DFT results

At the HSEsol level, a neutral silicon antisite on the carbon site (site 1 of 6) in PbSi$_{5}$C$_{6}$ (P3m1) (36-atom supercell) shows a calculated largest energy gap near the Fermi level of 0.865 eV and a calculated highest occupied to lowest unoccupied eigenvalue gap of 0.865 eV.

According to PBEsol, NaBaBi (P31m) has a calculated largest energy gap near the Fermi level of 0.326 eV and a calculated highest occupied to lowest unoccupied eigenvalue gap of 0.326 eV.